Simulation summary

1. SnCo3W3GeSi2 (Pm): LDA density of states within about 0.2 eV of the Fermi level 0.643 states/eV per atom
2. ZnMgSe2 (P3m1): HSE06@PBE calculated smallest direct gap 2.643 eV